{"compound": "Al5 cluster on Ag(111)", "system": "most stable configuration found, no reaction with the surface", "method": "PBEsol", "remark": "the same calculation in r2SCAN+rVV10 missed its lab check", "island binding energy per atom with respect to well-separated adatoms (> 0 if bound) [eV]": 0.60, "energy to remove one atom from the cluster as an isolated adatom [eV]": 1.00, "formation energy per atom with respect to bulk metal [eV]": 0.31, "average energy per atom needed to remove all atoms of the cluster from the surface to vacuum as free atoms [eV]": 3.50, "energy to split into supported clusters of 3 and 2 atoms [eV]": 1.30}
{"compound": "the first transition state in the aqueous cleavage of the Ge-O bond of Ge(OH)3-OGeH3 (a cluster model of GeO2) by water", "system": "3 further explicit waters, in pure water, associative path; at this point: Ge-O forms", "method": "B3LYP-D4/C-PCM", "Ge-O bond distance (bond to the leaving group) [Å]": 1.771, "magnitude of the imaginary frequency ν‡ [cm^-1]": 86, "incipient Ge–O bond length [Å]": 2.424, "∠(forming bond, bond to LG) [°]": 82}
{"compound": "wurtzite CoO(0001) with 5.7 bridging OH per nm² (a model of cobalt's native oxide)", "system": "reaction C5H7O2* + H* → Hacac at a full inhibitor layer of acetylacetone (enol) (bound by Hacac + OH* → C5H7O2* + H2O; 2.8 per nm²), 1.40 nm² cell", "method": "transition-state theory on r²SCAN+rVV10", "remark": "this method missed its lab check on layers' densities and losses", "log10(k_des/s⁻¹) of the gaseous product at 250 °C": 6.1}
{"compound": "reaction cyclo[C(CH2CH3)CHCH(O)CHCHCH]* → PhEt* + O* on Mo(111)", "system": "PhEt: ethylbenzene", "method": "harmonic transition-state theory on r²SCAN+rVV10//rev-vdW-DF2", "remark": "the same calculation in rev-vdW-DF2 missed its lab check on barriers", "base-10 logarithm of the forward reaction rate constant in s⁻¹ at 200 °C": 9.7, "base-10 logarithm of the forward reaction rate constant in s⁻¹ at 300 °C": 10.3, "base-10 logarithm of the forward reaction rate constant in s⁻¹ at 400 °C": 10.8, "log10 of the reverse rate constant in s⁻¹ at 300 °C, per site at unit coverages": -0.6}
{"compound": "clean (2×1)-reconstructed Si0.75Ge0.25(001) under −1.0% epitaxial strain, matched to Si", "system": "reaction GeH4(g) → GeH3* + H* (dissociative adsorption) at the two atoms of one dimer (bare Ge and bare Ge), 2.36 nm² simulation cell", "method": "r²SCAN+rVV10", "remark": "this method missed its lab check on barriers; one random arrangement of the alloy", "activation energy from the adsorbed state [eV]": 0.65, "E_TS relative to separated reactants [eV]": 0.22, "reverse activation barrier E_a(rev) [eV]": 1.95, "E_a,overall (largest energy increase from any state to a later one) [eV]": 0.65}
{"compound": "gas-phase ion-pair formation e⁻ + CF3CH=CHCF3 → CF3CHCH⁻ + CF3⁺ + e⁻", "system": "parent molecule: (E)-1,1,1,4,4,4-hexafluoro-2-butene", "method": "ωB97M-V//ωB97X-D3(BJ)", "remark": "not checked against measurements", "minimum energy thermochemically required for the reaction at 0 K [eV]": 11.96}
{"compound": "ZrO2 in the tetragonal P42/nmc structure with Gd replacing 6.25% of the cations, charge-balanced by vacancies on 1.56% of the O sites", "system": "epitaxial constraint: polar phase (111), biaxial strain 0%, orientation of lowest energy for this phase, 1 SQS, Zr30Gd2O63", "method": "r²SCAN+rVV10", "remark": "not checked against measurements", "average high-frequency dielectric constant ε_∞": 5.04}
{"compound": "Ni(CH3CH(CH3)NCHCHNC(CH3)CH3) adsorbed on Ni(111)", "method": "rev-vdW-DF2", "net QTAIM charge on the adsorbate [e]": 0.00, "ΔΦ_ads at an area of 1.32 nm² per adsorbate [eV]": -1.42, "maximum harmonic vibrational wavenumber of the adsorbate [cm^-1]": 3051}